B3LYP-D4/C-PCM predicts that the first intermediate in the aqueous cleavage of the Ti-O bond of Ti(OH)3-OTi(OH)3 (a cluster model of TiO2) by H2O2 (keeping its O-O bond) (3 further explicit waters, etchant at 1 mol/L, a path on which the metal first binds the new group; at this point: with the bond whole and a new group other than water on the metal) has a Ti-O distance (bond to the leaving group) of 1.832 Å. PBE0-D3(BJ)//ωB97X-D3(BJ) predicts that gaseous TiO(OH) (name: hydroxooxotitanium) (remark: not checked against measurements) has a vertical ionization energy of 7.86 eV, an adiabatic ionization energy of 7.15 eV and a vertical electron affinity of 1.06 eV. harmonic transition-state theory on RPBE//rev-vdW-DF2 gives Ni(CO)4* → Ni(CO)3* + CO* on the Ni/Si-terminated NiSi(010) surface (b < a < c) (remark: it probably has a faster way to split) a log10 of the forward rate constant in s⁻¹ (200 °C) of 10.7, a log10 of the forward rate constant in s⁻¹ (300 °C) of 11.1, a log10 of the forward rate constant in s⁻¹ (400 °C) of 11.3, a log10 of the backward rate constant in s⁻¹ (300 °C, per site at unit coverages) of 0.9 and a log10 of the reaction probability per collision from the gas (300 °C) of -7.7. r2SCAN with semicore states predicts that an O atom (bonded to 1 Ga and 2 Zn at 1.84 to 2.02 Å) in non-crystalline In–Ga–Zn oxide with [In]:[Ga]:[Zn] = 3:1:2 (defect-free, quenched sample 3) (remark: such values missed their lab check; a learned potential made the glass) has a quadrupole coupling C_Q of ¹⁷O of -4.44 MHz. r2SCAN+rVV10 gives a shorted FeCAP made of (001)-oriented Pca21 Hf0.5Zr0.5O2 and (111)-oriented, titanium-terminated TiN electrodes (8 cation planes thick, ordered alloy, rock-salt TiN strained to fit the film, abrupt single-domain model, polarization counted from cubic fluorite, polarized from bottom to top, with one O vacancy between cation planes 4 and 5 from the bottom, on a site that is threefold in the bulk, one per 79 Å², neutral cell, planes counted from the interface that the polarization points away from) (remark: not checked against measurements; the film became distorted at an interface) a density of states at the Fermi level in cation plane 1 of 0.24 per eV per cation, a density of states at the Fermi level in cation plane 2 of 0.014 per eV per cation, a density of states at the Fermi level in cation plane 3 of 0.0020 per eV per cation, a density of states at the Fermi level in cation plane 4 of 0.00047 per eV per cation, a density of states at the Fermi level in cation plane 5 of 0.0013 per eV per cation and a density of states at the Fermi level in cation plane 6 of 0.015 per eV per cation. PBEsol predicts that Hf0.5Zr0.5O2:Er (Pca2₁, 6.25% cation-site substitution, 1.56% of O sites vacant for charge balance) ((111) film at 0% biaxial strain, one quasi-random Hf15Zr15Er2O63 cell, single domain, axis 1 the long one and 3 along the polarization as counted from fluorite) (remark: not checked against measurements) has an elastic constant C11 of 362 GPa, an elastic constant C22 of 373 GPa, an elastic constant C33 of 370 GPa, an elastic constant C23 of 127 GPa, an elastic constant C13 of 116 GPa and an elastic constant C12 of 147 GPa. PBE0-D3(BJ)/SMD//B3LYP-D4 predicts that the aqueous cleavage of the Si-O bond of Si(OH)3-OH by OH⁻ (3 further explicit waters, etchant at 1 mol/L, associative path) (remark: this method missed its lab check; the change with temperature is unreliable) has a log10 of the Eyring rate per bond in s⁻¹ (80 °C, 1 mol/L of etchant) of 4.5. r2SCAN+rVV10 predicts that a surface O atom (bonded to 2 Al, and to Si of the adsorbate; accepting an H bond from O; 0.1 Å above the adsorbate-free surface's top heavy atom) beside the adsorbed product of the step O-H* + SiH2Cl2 → O-SiH2Cl* + HCl on hydroxyl-terminated α-Al2O3(0001) at a bridging OH coverage of 15.3 nm⁻² (coverage 0.73 per nm²) (remark: the product may have lower forms) has a shortest bond length O-Al of 1.86 Å, a longest bond length O-Al of 2.06 Å, a bond length O-Si (to the adsorbate) of 1.61 Å and a hydrogen-bond length from H to its acceptor (accepted from O) of 2.23 Å. HSE06 on r2SCAN geometries predicts that the P6₃mc phase of GaN with 2.08% of its nitrogen atoms replaced by oxygen (9.2×10²⁰ cm⁻³) (periodic array of neutral dopants, at the undoped r2SCAN lattice, no spin-orbit coupling) (remark: this method missed its lab check) has a calculated change in the band gap on doping (between the host-like band edges) of -0.174 eV. r2SCAN gives 1/3[-12-10](10-10) slip in ZnS (P63mc) (between atomic planes 2.20 Å apart) (remark: not checked against measurements) a unstable stacking fault energy (relaxed only along the normal) of 929 mJ/m², a fraction of the slip at the energy's maximum (relaxed only along the normal) of 0.5 and a greatest restoring stress (relaxed only along the normal) of 8.39 GPa. HSE06//r2SCAN+rVV10 predicts that the reaction OH(surface) + HF(g) → F(surface) + H2O(g) on hydroxylated bixbyite In2O3(111) (3.4 bridging OH nm⁻²) after exchange of 0.6 OH nm⁻² for F (1.78 nm² cell) (remark: not checked against measurements) has a mean reaction energy (from zero up to this coverage) of -0.44 eV. r2SCAN+rVV10 gives the etch step HBr(g) → Br (on 2 Sr) + H (on 1 O) (HBr splitting its H-Br bond, starting over Sr and O) on hydroxylated tetragonal SrTiO3(001), SrO-ended, with 3.3 OH that bridge two Sr and 3.3 lattice OH per nm² (1.21 nm² cell) (remark: not checked against measurements; the surface is metastable, as it has a lower form) a reaction energy (from the separated reactants to the product) of -2.28 eV and an energy of the same dissociation (from the separated reactants to its lowest product found, which may be bonded otherwise than in the equation) of -2.34 eV. r2SCAN+rVV10 predicts that a surface Si atom (bonded to 3 O, and to F of the adsorbate; 1.1 Å below the adsorbate-free surface's top heavy atom) beside reacted F2 (split into FHO (with OH from the slab, with no bond to the surface) and F (on Si)) on (0001) surface of α-quartz (SiO2) with 9.7 geminal silanol groups per nm² (coverage 0.70 per nm²) (remark: other products may be lower) has a shortest bond length Si-O of 1.61 Å, a longest bond length Si-O of 1.62 Å and a bond length Si-F (to the adsorbate) of 1.58 Å. PBE0-D3(BJ) gives the gas-phase reaction Al(CH3)2Cl → Al(CH2)Cl + CH4 (remark: the same calculation in ωB97M-V missed its lab check on main-group barriers) an activation enthalpy at 298 K (one step) of 325.6 kJ/mol and an activation entropy at 298 K and 1 bar (one step) of -15 J/(mol K). ωB97M-V//ωB97X-D3(BJ) gives the gas-phase dissociative electron attachment e⁻ + ReOF3 → ReF3 + O⁻ (remark: not checked against measurements) a thermochemical threshold energy at 0 K of 4.52 eV. LAK with a full core hole on r2SCAN geometries gives an O atom (neighbours Ga at 1.84 Å (which has 4 O), Ga at 1.85 Å (4 O), In at 2.16 Å (5 O); 2.94 Å from the defect) at an O vacancy (charge 0; the missing O was bonded to 2 Ga and 1 Zn; nearest metals Zn at 1.4 Å, Ga at 1.7 Å, Ga at 2.8 Å, Ga at 3.6 Å and In at 3.7 Å) in low-density amorphous structure of InGaZnO4 at 5.24 grams per cubic centimetre (1 eV broadening, energy scale calibrated to ZnO's measured peak) (remark: not checked against measurements; a learned potential made the glass) a peak cross-section of the O K-edge absorption (1st of 2 peaks) of 0.95 Mb and a peak cross-section of the O K-edge absorption (2nd of 2 peaks) of 0.95 Mb. transition-state theory on rev-vdW-DF2//r2SCAN+rVV10 gives the reaction [C4H9S]* + Ru(dmpd)2 → dmpd* + [C4H9S]Ru(dmpd) (Ru(dmpd)2 = bis(2,4-dimethylpentadienyl)ruthenium) at a full inhibitor layer of butanethiol (bound by BuSH → C4H9S* + ½ H2; 5.7 per nm²) on bare Ru(0001) surface (1.57 nm² cell, gas at 10 Pa) (remark: not checked against measurements; a surface atom is drawn up, over an unknown barrier; an inhibitor lifts off the surface, over an unknown barrier; from a constrained structure, not a true saddle; with estimated vibrations) a log10 of the rate constant of the reaction from the adsorbed state in s⁻¹ (250 °C) of -60.4. ωB97M-V/C-PCM//B3LYP-D4 predicts that HF-assisted hydrolysis of the Si–N bond in the silicon nitride cluster model Si(NH2)2F-NHSiH3 in aqueous solution (3 further explicit waters, etchant at 1 mol/L, associative path) (remark: this method missed its lab check) has a Gibbs energy of the third intermediate relative to the separated reactants (adduct, 25 °C) of -31.7 kJ/mol, a Gibbs energy of the fourth transition state relative to the separated reactants (Si-O forms, 25 °C) of -19.4 kJ/mol, a Gibbs energy of the fourth intermediate relative to the separated reactants (adduct, 25 °C) of -21.6 kJ/mol, a Gibbs energy of the fifth transition state relative to the separated reactants (2 H transfers, 25 °C) of -13.2 kJ/mol, a Gibbs energy of the fifth intermediate relative to the separated reactants (adduct, 25 °C) of -28.2 kJ/mol and a Gibbs energy of the sixth transition state relative to the separated reactants (2 H transfers, 25 °C) of -7.9 kJ/mol. r2SCAN+rVV10 gives a vacuum-separated ZrO2 (-111) slab containing 8 cation layers and constructed from the monoclinic structure (space group P21/c) (bare) (remark: not checked against measurements) a mean cation Bader charge in cation layer 1 (counted from the surface, mean of both faces) of 2.64 e, a mean cation Bader charge in cation layer 2 (counted from the surface, mean of both faces) of 2.68 e, a mean cation Bader charge in cation layer 3 (counted from the surface, mean of both faces) of 2.68 e and a mean cation Bader charge in cation layer 4 (counted from the surface, mean of both faces) of 2.68 e. HSE06 on r2SCAN geometries predicts that a Zn atom (bonded to 4 O; 2.89 Å from the defect) at interstitial H (charge -1; as a hydroxyl; nearest metals Zn at 2.3 Å, Zn at 2.4 Å, Ga at 2.4 Å, Zn at 2.7 Å and Zn at 2.9 Å) in amorphous In-Ga-Zn oxide (In:Ga:Zn = 1:3:6) (remark: such values missed their lab check; a learned potential made the glass; metals trap two of the electrons, and in HSE06 such forms are almost never as stable as charge +1) has a quadrupole coupling C_Q of ⁶⁷Zn of 17.7 MHz. transition-state theory on r2SCAN+rVV10 gives a single adsorbed Ir atom on Ir(111) surface-alloyed with Zn to 25% of the top layer (remark: not checked against measurements; the added element's arrangement is assumed) a rate per path of hopping in the easiest direction (25 °C) of 1.8 s⁻¹, a rate per path of hopping in the easiest direction (100 °C) of 500 s⁻¹, a rate per path of hopping in the easiest direction (250 °C) of 290000 s⁻¹ and a rate per path of hopping in the easiest direction (400 °C) of 9.9e+06 s⁻¹. DD-PBE0 on HSE06 geometries gives the Sn_Ga-V_Ga associate in GaN (charge -1, spin 1/2, about C1 symmetry) a net spin on all the Ga atoms of -0.01 electrons, a net spin on all the N atoms of 1.01 electrons and a net spin on all the Sn atoms of 0.00 electrons. HSE06 predicts that the point defect O_i in cubic Y2O3 (charge -1, spin 1/2, about C1 symmetry, nucleus: Y with 6 O at 2.24 to 2.32 Å, 3.96 Å from the atom with the most spin) (remark: this charge is never the stable one; the isotropic part lacks core polarization) has a principal ⁸⁹Y hyperfine value (smallest in size) of -0.15 MHz, a principal ⁸⁹Y hyperfine value (middle in size) of -0.20 MHz and a principal ⁸⁹Y hyperfine value (largest in size) of -2.28 MHz. transition-state theory on rev-vdW-DF2 with r2SCAN+rVV10's prefactor gives a single Cu adatom on monolayer 1T-PtSe2 (remark: the same calculation in r2SCAN+rVV10 missed its lab check on barriers) a rate per path of hopping in the easiest direction (25 °C) of 1.1e+10 s⁻¹ and a rate per path of hopping in the easiest direction (100 °C) of 3.1e+10 s⁻¹.